(2×1) Si(100) with one fluorine atom chemisorbed on each atom of the surface dimers, etch step (*Si)SnF3 + HF(g) → *SiH + SnF4(g) (HF breaking the last Sn-Si back bond; once the site has reacted with 2 F2; Sn in place of the reacting Si atom), cell area 1.18 nm²
functional: r2SCAN+rVV10
remark: may include the relief of strain in an etched pit
zero-point correction to the reaction energy (from the separated reactants to the separated products): -0.01 eV

surface-bound OH on the (111) facet of iridium, supercell area of 1.03 nm²
functional: RPBE//rev-vdW-DF2
remark: a forced packing, past saturation
mean formation energy per adsorbate (16.5 per nm², against H2O(g) and H2(g)): 0.74 eV

a-In–Ga–Zn–O with cation ratio In:Ga:Zn = 1:3:6, mean spectrum of 8 random O atoms, sample 1, generated by quenching, no defect introduced, smeared by 1 eV, energy axis anchored to the peak position measured for ZnO
functional: r2SCAN with a full core hole
remark: such values missed their lab check; a learned potential made the glass
onset of the O K-edge absorption (where the cross-section reaches 0.25 Mb): 532.06 eV
centroid of the O K-edge absorption (over 528 to 548 eV): 538.59 eV
peak energy of the O K-edge absorption (1st of 2 peaks): 535.0 eV
peak energy of the O K-edge absorption (2nd of 2 peaks): 537.2 eV

cubic tungsten (W) (space group Im-3m, cubic), unsupported (110) film with a thickness of 2.24 nm, made, 10 ML thick
functional: RPBE on rescaled r2SCAN geometries
density of states at the Fermi level: 0.566 states/(eV atom)

α-ThSi2-type lanthanum disilicide, monocrystalline with (001) top facet, current flow along [100], zero surface specularity
functional: r2SCAN + a Boltzmann size-effect model
remark: not checked against measurements; its bulk resistivity comes from a calculation that missed its lab check
square-wire resistivity at 295 K (5 nm wide): 45.2 μΩ cm
square-wire resistivity at 295 K (10 nm wide): 33.8 μΩ cm
square-wire resistivity at 295 K (20 nm wide): 27.8 μΩ cm

a-HfO2 (6.7 OH/nm²), tricarbonyl(trimethylenemethane)ruthenium adsorbed on a full inhibitor layer of 3-hexyne (bound by hexyne + H* → C6H11*; 2.5 per nm²), less one molecule per cell,, surface cell area 1.19 nm²
functional: optB88-vdW//r2SCAN+rVV10
remark: not checked against measurements; one patch of a glass that a learned potential made
molecular adsorption energy (negative if bound): -1.00 eV

a-In–Ga–Zn–O with cation ratio In:Ga:Zn = 3:1:1, In atom (neighbours O at 2.06, 2.13, 2.14, 2.16 and 2.31 Å; nearest metal Zn at 3.05 Å; 4.32 Å from the defect) at an O vacancy (charge +1; the missing O was bonded to 2 In and 2 Zn; nearest metals Zn at 1.7 Å, In at 2.1 Å, Zn at 2.3 Å, In at 2.4 Å and In at 3.8 Å)
functional: LAK on r2SCAN geometries
remark: a learned potential made the glass; it may ionize in a larger cell; this form is never the stable one in HSE06
net s spin on the atom (in its PAW sphere): 0.003 electrons
net p spin on the atom (in its PAW sphere): 0.002 electrons
net d spin on the atom (in its PAW sphere): 0.001 electrons

free pair of neutral beryllium and barium atoms, most stable electronic state found, E = 0 for the dissociated atoms
functional: scalar-relativistic CCSD(T)
remark: not checked against measurements
interaction energy (0.4 Å apart): 912.1 eV
interaction energy (0.45 Å apart): 682.9 eV
interaction energy (0.6 Å apart): 309.9 eV
interaction energy (0.7 Å apart): 193.1 eV
interaction energy (0.8 Å apart): 126.8 eV
interaction energy (0.9 Å apart): 86.84 eV

Ru(acac)3 adsorbed on Ru(0001) precovered with 5.7 NH per nm², 1.59 nm² cell, acac: acetylacetonate
functional: optB88-vdW//rev-vdW-DF2
remark: the same calculation in rev-vdW-DF2 missed its lab check on clean surfaces
adsorption energy (negative if bound): -1.84 eV
change in adsorption energy from the clean surface (positive if weaker): 1.24 eV

free-standing Hf0.5Zr0.5O2 slab (parent phase: polar orthorhombic Pca21, orientation: (101), cation layers: 10), polar c axis, layer-by-layer Hf/Zr ordering, no adsorbates
functional: r2SCAN+rVV10
remark: not checked against measurements
effective coordination number in cation layer 7 (counted from the polarization's positive face): 6.4
effective coordination number in cation layer 8 (counted from the polarization's positive face): 6.4
effective coordination number in cation layer 9 (counted from the polarization's positive face): 6.1
effective coordination number in cation layer 10 (counted from the polarization's positive face): 4.8

adsorbed Al atom on the mixed Al/Cu termination of C2/m CuAl(20-1), ideal cut, cell with β = 125°
functional: PBEsol + transition-state theory with r2SCAN vibrations
remark: the same calculation in r2SCAN missed its lab check on pure metals' adatoms; another, rearranged cut of this plane is lower; this ideal face wouldn't be stable in equilibrium
log10 of the defect's own diffusion coefficient in cm²/s at 300 °C (across [0-10]): -12.3

gas-phase abstraction Ru(C2H5)Cp(CO)2 + CH3 → Ru(CH3CH)Cp(CO)2 + CH4
functional: transition-state theory with Eckart tunneling on r2SCAN-D4//ωB97X-D3(BJ)
remark: not checked against measurements
log10 of the rate constant in cm³ molecule⁻¹ s⁻¹ (100 °C, high-pressure limit): -15.7
log10 of the rate constant in cm³ molecule⁻¹ s⁻¹ (200 °C, high-pressure limit): -15.2
log10 of the rate constant in cm³ molecule⁻¹ s⁻¹ (300 °C, high-pressure limit): -14.9
log10 of the rate constant in cm³ molecule⁻¹ s⁻¹ (400 °C, high-pressure limit): -14.6